First-principles data

vapor-phase ligand metathesis of TiF₄ with Al(CH₃)₂Cl giving TiClF₃ and Al(CH₃)₂F; collision-limit rate theory on ωB97M-V//ωB97X-D3(BJ) (remark: not checked against measurements; no saddle was found, and the real rate may be far lower); log10 of an upper bound on the reaction probability per collision (100 °C, high-pressure limit): -0.4; log10 of an upper bound on the reaction probability per collision (200 °C, high-pressure limit): -0.3; log10 of an upper bound on the reaction probability per collision (300 °C, high-pressure limit): -0.2; log10 of an upper bound on the reaction probability per collision (400 °C, high-pressure limit): -0.2
gas-phase reaction HfCl4 + SiH(OSiH3)3 → Hf(Si(OSiH3)3)Cl3 + HCl, second reactant: a molecular model of a hydride; surface modeled: silica; collision-limit rate theory on ωB97M-V//ωB97X-D3(BJ) (remark: not checked against measurements; no saddle was found, and the real rate may be far lower; the new group bends back onto the metal, which a surface may not allow; one step's saddle wasn't found in DFT); log10 of an upper bound on the reaction probability per collision (100 °C, high-pressure limit): -31.2; log10 of an upper bound on the reaction probability per collision (200 °C, high-pressure limit): -24.8; log10 of an upper bound on the reaction probability per collision (300 °C, high-pressure limit): -20.6; log10 of an upper bound on the reaction probability per collision (400 °C, high-pressure limit): -17.7
the gas-phase ligand exchange ZrCl4 + AlH(CH3)2 → ZrHCl3 + Al(CH3)2Cl; collision-limit rate theory on ωB97M-V//ωB97X-D3(BJ) (remark: not checked against measurements; no saddle was found, and the real rate may be far lower); log10 of an upper bound on the reaction probability per collision (100 °C, high-pressure limit): -2.4; log10 of an upper bound on the reaction probability per collision (200 °C, high-pressure limit): -1.8; log10 of an upper bound on the reaction probability per collision (300 °C, high-pressure limit): -1.3; log10 of an upper bound on the reaction probability per collision (400 °C, high-pressure limit): -1.0
vapor-phase ligand metathesis of ScCl₃ with Zn(C₂H₅)₂ giving Sc(C₂H₅)Cl₂ and Zn(C₂H₅)Cl; collision-limit rate theory on ωB97M-V//ωB97X-D3(BJ) (remark: not checked against measurements; no saddle was found, and the real rate may be far lower); log10 of an upper bound on the reaction probability per collision (100 °C, high-pressure limit): -4.0; log10 of an upper bound on the reaction probability per collision (200 °C, high-pressure limit): -3.1; log10 of an upper bound on the reaction probability per collision (300 °C, high-pressure limit): -2.4; log10 of an upper bound on the reaction probability per collision (400 °C, high-pressure limit): -2.0
reaction ZrF₄(g) + SiH₃N(CH₃)₂(g) → Zr(N(CH₃)₂)F₃(g) + SiH₃F(g) (ligand exchange); collision-limit rate theory on ωB97M-V//ωB97X-D3(BJ) (remark: not checked against measurements; no saddle was found, and the real rate may be far lower; a second search found a slower path, over a saddle); log10 of an upper bound on the reaction probability per collision (100 °C, high-pressure limit): -3.1; log10 of an upper bound on the reaction probability per collision (200 °C, high-pressure limit): -2.4; log10 of an upper bound on the reaction probability per collision (300 °C, high-pressure limit): -2.0; log10 of an upper bound on the reaction probability per collision (400 °C, high-pressure limit): -1.7
vapor-phase ligand metathesis of Ti(CH₃)Cl₃ with AlH₃ giving TiH(CH₃)Cl₂ and AlH₂Cl; collision-limit rate theory on ωB97M-V//ωB97X-D3(BJ) (remark: not checked against measurements; no saddle was found, and the real rate may be far lower); log10 of an upper bound on the reaction probability per collision (100 °C, high-pressure limit): -1.3; log10 of an upper bound on the reaction probability per collision (200 °C, high-pressure limit): -0.8; log10 of an upper bound on the reaction probability per collision (300 °C, high-pressure limit): -0.5; log10 of an upper bound on the reaction probability per collision (400 °C, high-pressure limit): -0.3
the gas-phase oxidative addition Co(CO)2(NO) + HI → CoHI(CO)2(NO); collision-limit rate theory on ωB97M-V//ωB97X-D3(BJ) (remark: this method missed its lab check on rates; no saddle was found, and the real rate may be far lower; spin-contaminated; one step's saddle wasn't found in DFT; may be far slower at low pressure; the path may end in a higher isomer of the product); log10 of an upper bound on the reaction probability per collision (300 °C, high-pressure limit): -0.1; log10 of an upper bound on the reaction probability per collision (400 °C, high-pressure limit): -0.3
vapor-phase ligand metathesis of AlCl₃ with BH₃ giving AlHCl₂ and BH₂Cl; collision-limit rate theory on ωB97M-V//ωB97X-D3(BJ) (remark: not checked against measurements; no saddle was found, and the real rate may be far lower); log10 of an upper bound on the reaction probability per collision (100 °C, high-pressure limit): -5.4; log10 of an upper bound on the reaction probability per collision (200 °C, high-pressure limit): -4.1; log10 of an upper bound on the reaction probability per collision (300 °C, high-pressure limit): -3.2; log10 of an upper bound on the reaction probability per collision (400 °C, high-pressure limit): -2.6
gas-phase formation of Sc(SiH₃)Br₂ and HBr from ScBr₃ and SiH₄ by silylation; collision-limit rate theory on ωB97M-V//ωB97X-D3(BJ) (remark: not checked against measurements; no saddle was found, and the real rate may be far lower); log10 of an upper bound on the reaction probability per collision (100 °C, high-pressure limit): -29.6; log10 of an upper bound on the reaction probability per collision (200 °C, high-pressure limit): -23.1; log10 of an upper bound on the reaction probability per collision (300 °C, high-pressure limit): -18.8; log10 of an upper bound on the reaction probability per collision (400 °C, high-pressure limit): -15.8